Calculated properties

| crystal | space group | method | Fermi-level DOS including spin-orbit effects [per eV per atom] |
|---|---|---|---|
| Sc3Bi2Te | C2/m | r²SCAN+rVV10 | 0.40 |
| ScPd3Sn | Cmcm | DFT-r2SCAN | 0.43 |